Calculated properties

When the In-Ta pair (In_Hf–Ta_Hf) in monoclinic hafnia (space group No. 14) (charge +1, spin 1/2, about C1 symmetry, nucleus: Hf with 7 O at 2.03 to 2.20 Å, 2.14 Å from the atom with the most spin) is calculated with r2SCAN on HSE06 geometries (remark: the isotropic part lacks core polarization), the ¹⁷⁷Hf isotropic hyperfine parameter a_iso is -17.9 MHz and the ¹⁷⁷Hf anisotropic hyperfine parameter b (A∥ = a + 2b) is -0.65 MHz.